compound	space group	case	functional	remark	result
cubic boron nitride	F-43m	Ti dopant on a B site, charge -1, spin 1, about Td symmetry, nucleus: B with 4 N at 1.53 to 1.57 Å, 5.13 Å from the atom with the most spin, mean of 12 alike	DFT-HSE06	-	quadrupole coupling eQVzz/h of ¹¹B -0.26 MHz; field-gradient asymmetry η 0.58; net spin on the atom (in its Voronoi cell) 0.001 electrons
reaction Rh(Me-amd)(CO)2* → Rh(Me-amd)(CO)* + CO* on Rh(111) precovered with 6.4 CH3 per nm²	-	1.57 nm² cell, Me-amd: N,N'-dimethylacetamidinate	harmonic transition-state theory on r²SCAN+rVV10//rev-vdW-DF2	the same calculation in rev-vdW-DF2 missed its lab check on clean surfaces' barriers; the saddle has no imaginary mode on a rigid slab; any barrier to entering the layer is left out; the slab's lower magnetic state isn't used; may be too fast, as any rise to the separated fragments isn't counted	log10 of the reaction probability per collision from the gas (300 °C, if the layer doesn't block it) 0.0
wet-etch step in which HF2⁻(aq) cleaves the Si-Si bond of Si(OH)3-Si(OH)3 (cluster model of Si)	-	3 additional explicit water molecules, 1 M etchant, associative mechanism	r²SCAN-D4/SMD//B3LYP-D4	this method missed its lab check; the change with temperature is unreliable	log10 of the Eyring rate per bond in s⁻¹ (80 °C, 1 mol/L of etchant) 1.2
hydroxylated (0001) slab of wurtzite ZnO (bridging OH: 5.6 nm⁻²)	-	surface O atom (bonded to 2 H and Zn; donating 2 H bonds to O; 0.6 Å above the adsorbate-free surface's top heavy atom) beside reacted iPrOH (split into C3H7O (on Zn) and H (on O)), adsorbate coverage of 0.92 per nm²	PBEsol ΔSCF on r²SCAN+rVV10 geometries	the slab has an unscreened polarization field; the slab's own field lowers the top's lines by roughly 0.2 eV against the substrate's; other products may be lower	core-level O 1s binding energy (from the vacuum level of the adsorbate-free surface, calibrated to one measured line) 535.46 eV; core-level O 1s binding-energy shift (relative to the substrate's own line) 1.93 eV